According to DFT (r2SCAN), an O atom (bonded to 3 Ga; 2.70 Å from the defect) at an O vacancy holding one H (charge +1; as H on metal; the missing O was bonded to 1 In, 2 Ga and 1 Zn; nearest metals Ga at 1.9 Å, Zn at 2.1 Å, In at 2.3 Å, Ga at 2.5 Å and Ga at 2.9 Å) in am-InGaZnO4 (remark: not checked against measurements; a learned potential made the glass; without the cell's charged background, about 0.2 eV higher per unit of positive charge; with the core hole its sign may differ) has an O 1s binding energy shift without final-state effects, relative to the O average in the defect-free film of 0.27 eV and a change in the atom's initial-state O 1s binding energy on introducing the defect of 0.33 eV.
At the DFT (r2SCAN) level, an O atom (bonded to 1 In, 1 Ga and 1 Zn; 2.71 Å from the defect) at an O vacancy (charge 0; the missing O was bonded to 1 In, 1 Ga and 1 Zn; nearest metals Ga at 1.7 Å, In at 1.8 Å, Zn at 2.5 Å, Zn at 3.3 Å and Zn at 3.5 Å) in amorphous mixed oxide of indium, gallium and zinc in the atomic proportions 1:3:6 (remark: not checked against measurements; a learned potential made the glass; with the core hole its sign may differ) shows an O 1s binding energy shift without final-state effects, relative to the O average in the defect-free film of -0.21 eV and a change in the atom's initial-state O 1s binding energy on introducing the defect of 0.30 eV.
At the DFT (r2SCAN) level, an O atom (bonded to 2 In and 1 Ga; 3.55 Å from the defect) at interstitial H (charge +1; as a hydroxyl; nearest metals In at 2.6 Å, Ga at 2.8 Å, In at 2.8 Å, Ga at 3.0 Å and Ga at 3.0 Å) in amorphous indium gallium oxide with an atomic In:Ga ratio of 1:1 (remark: not checked against measurements; a learned potential made the glass; without the cell's charged background, about 0.2 eV higher per unit of positive charge; with the core hole its sign may differ) shows an O 1s binding energy shift without final-state effects, relative to the O average in the defect-free film of -0.04 eV and a change in the atom's initial-state O 1s binding energy on introducing the defect of -0.01 eV.
At the DFT (r2SCAN) level, an O atom (bonded to 2 In, 1 Ga and 1 Zn; to 1 In, 1 Ga and 1 Zn without the defect; 2.96 Å from the defect) at an O vacancy holding two H (charge 0; as two H on metals; the missing O was bonded to 1 In, 1 Ga and 2 Zn; nearest metals In at 1.9 Å, Zn at 2.4 Å, Zn at 2.4 Å, Ga at 2.7 Å and Zn at 3.4 Å) in amorphous mixed oxide of indium, gallium and zinc in the atomic proportions 1:1:2 (remark: not checked against measurements; a learned potential made the glass; includes a lasting rearrangement of the glass; with the core hole its sign may differ) shows an O 1s binding energy shift without final-state effects, relative to the O average in the defect-free film of 0.25 eV and a change in the atom's initial-state O 1s binding energy on introducing the defect of 0.47 eV.
According to DFT (r2SCAN), an O atom (bonded to 4 Zn; 3.08 Å from the defect) at interstitial H (charge -1; as H on metal; nearest metals Zn at 1.6 Å, Zn at 1.8 Å, Zn at 1.9 Å, Zn at 3.3 Å and Zn at 3.4 Å) in amorphous gallium zinc oxide with an atomic Ga:Zn ratio of 1:5 (remark: not checked against measurements; a learned potential made the glass; usually not the lowest form at this charge; without the cell's charged background, about 0.2 eV higher per unit of positive charge; with the core hole its sign may differ) has an O 1s binding energy shift without final-state effects, relative to the O average in the defect-free film of -0.09 eV and a change in the atom's initial-state O 1s binding energy on introducing the defect of 0.11 eV.
At the DFT (r2SCAN) level, an O atom (neighbours Ga at 1.83 Å (which has 4 O), Zn at 1.98 Å (4 O), In at 2.16 Å (5 O), In at 2.57 Å (5 O); 3.87 Å from the defect) at an O vacancy (charge +2; the missing O was bonded to 3 In and 1 Zn; nearest metals Zn at 1.9 Å, In at 2.3 Å, In at 2.4 Å, In at 2.6 Å and In at 3.4 Å) in amorphous mixed oxide of indium, gallium and zinc in the atomic proportions 3:1:2 (remark: not checked against measurements; a learned potential made the glass; includes a lasting rearrangement of the glass; without the cell's charged background, about 0.2 eV higher per unit of positive charge; with the core hole its sign may differ) shows an O 1s binding energy shift without final-state effects, relative to the O average in the defect-free film of 0.35 eV and a change in the atom's initial-state O 1s binding energy on introducing the defect of 0.59 eV.
According to DFT (r2SCAN), an O atom (of a hydroxyl; neighbours Zn at 1.92 Å (which has 4 O), In at 2.18 Å (5 O); H at 0.990 Å; 0.99 Å from the defect) at interstitial H (charge +1; as a hydroxyl; nearest metals Zn at 2.4 Å, In at 2.5 Å, Ga at 2.5 Å, Ga at 2.5 Å and Zn at 2.6 Å) in amorphous In-Ga-Zn oxide (In:Ga:Zn = 2:1:2) (remark: not checked against measurements; a learned potential made the glass; without the cell's charged background, about 0.2 eV higher per unit of positive charge; with the core hole its sign may differ) has an O 1s binding energy shift without final-state effects, relative to the O average in the defect-free film of 0.88 eV and a change in the atom's initial-state O 1s binding energy on introducing the defect of 0.96 eV.
According to DFT (r2SCAN), an O atom (bonded to 3 Ga; 3.28 Å from the defect) at interstitial H (charge -1; as a hydroxyl; nearest metals Ga at 2.6 Å, Ga at 2.6 Å, Ga at 2.7 Å, Ga at 2.8 Å and Ga at 2.8 Å) in amorphous indium gallium oxide with an atomic In:Ga ratio of 1:5 (remark: not checked against measurements; a learned potential made the glass; metals trap two of the electrons, and in HSE06 such forms are almost never as stable as charge +1; includes a lasting rearrangement of the glass; without the cell's charged background, about 0.2 eV higher per unit of positive charge; with the core hole its sign may differ) has an O 1s binding energy shift without final-state effects, relative to the O average in the defect-free film of -0.09 eV and a change in the atom's initial-state O 1s binding energy on introducing the defect of 0.01 eV.
At the DFT (r2SCAN) level, an O atom (bonded to 2 In and 2 Zn; 3.69 Å from the defect) at an O vacancy holding one H (charge -1; as H on metal; the missing O was bonded to 3 In; nearest metals In at 1.9 Å, In at 2.2 Å, In at 2.4 Å, In at 2.5 Å and Ga at 3.6 Å) in amorphous In-Ga-Zn oxide (In:Ga:Zn = 5:1:6) (remark: not checked against measurements; a learned potential made the glass; it may ionize in a larger cell; metals trap two of the electrons, and in HSE06 such forms are almost never as stable as charge +1; includes a lasting rearrangement of the glass; without the cell's charged background, about 0.2 eV higher per unit of positive charge; with the core hole its sign may differ) shows an O 1s binding energy shift without final-state effects, relative to the O average in the defect-free film of -0.21 eV and a change in the atom's initial-state O 1s binding energy on introducing the defect of -0.01 eV.
According to DFT (r2SCAN), an O atom (bonded to 4 In; to 3 In without the defect; 2.85 Å from the defect) at an O vacancy holding two H (charge 0; as two H on metals; the missing O was bonded to 3 In and 1 Zn; nearest metals In at 2.1 Å, In at 2.2 Å, Zn at 2.3 Å, In at 3.1 Å and In at 3.2 Å) in amorphous mixed oxide of indium, gallium and zinc in the atomic proportions 10:1:1 (remark: not checked against measurements; a learned potential made the glass; with the core hole its sign may differ) has an O 1s binding energy shift without final-state effects, relative to the O average in the defect-free film of -0.12 eV and a change in the atom's initial-state O 1s binding energy on introducing the defect of -0.13 eV.
At the DFT (r2SCAN) level, an O atom (bonded to 4 Zn; 3.41 Å from the defect) at an O vacancy (charge +2; the missing O was bonded to 1 In, 2 Ga and 1 Zn; nearest metals In at 2.2 Å, Ga at 2.2 Å, Ga at 2.4 Å, Zn at 3.1 Å and Ga at 3.2 Å) in amorphous mixed oxide of indium, gallium and zinc in the atomic proportions 4:2:3 (remark: not checked against measurements; a learned potential made the glass; the structure isn't a minimum in HSE06; without the cell's charged background, about 0.2 eV higher per unit of positive charge; with the core hole its sign may differ) shows an O 1s binding energy shift without final-state effects, relative to the O average in the defect-free film of -0.61 eV and a change in the atom's initial-state O 1s binding energy on introducing the defect of -0.24 eV.
According to DFT (r2SCAN), an O atom (bonded to 3 In and 1 Zn; 1.74 Å from the defect) at interstitial H (charge -1; as a hydroxyl; nearest metals In at 2.6 Å, In at 2.6 Å, Zn at 2.7 Å, In at 2.7 Å and In at 2.9 Å) in amorphous In-Zn oxide (In:Zn = 1:1) (remark: not checked against measurements; a learned potential made the glass; it may ionize in a larger cell; metals trap two of the electrons, and in HSE06 such forms are almost never as stable as charge +1; without the cell's charged background, about 0.2 eV higher per unit of positive charge; with the core hole its sign may differ) has an O 1s binding energy shift without final-state effects, relative to the O average in the defect-free film of 0.09 eV and a change in the atom's initial-state O 1s binding energy on introducing the defect of 0.10 eV.
According to DFT (r2SCAN), an O atom (bonded to 2 In and 2 Ga; 2.61 Å from the defect) at an O vacancy (charge 0; the missing O was bonded to 1 In and 3 Ga; nearest metals In at 1.8 Å, Ga at 1.9 Å, Ga at 2.3 Å, Ga at 2.3 Å and Ga at 3.2 Å) in amorphous indium gallium oxide with an atomic In:Ga ratio of 1:2 (remark: not checked against measurements; a learned potential made the glass; with the core hole its sign may differ) has an O 1s binding energy shift without final-state effects, relative to the O average in the defect-free film of 0.55 eV and a change in the atom's initial-state O 1s binding energy on introducing the defect of 0.29 eV.
According to DFT (r2SCAN), an O atom (bonded to 2 In and 1 Zn; 3.04 Å from the defect) at an O vacancy holding one H (charge -1; as H on metal; the missing O was bonded to 1 In and 2 Zn; nearest metals Zn at 1.9 Å, Zn at 1.9 Å, In at 2.5 Å, Zn at 3.0 Å and Ga at 3.1 Å) in amorphous mixed oxide of indium, gallium and zinc in the atomic proportions 1:1:4 (remark: not checked against measurements; a learned potential made the glass; metals trap two of the electrons, and in HSE06 such forms are almost never as stable as charge +1; includes a lasting rearrangement of the glass; without the cell's charged background, about 0.2 eV higher per unit of positive charge; with the core hole its sign may differ) has an O 1s binding energy shift without final-state effects, relative to the O average in the defect-free film of -0.13 eV and a change in the atom's initial-state O 1s binding energy on introducing the defect of 0.13 eV.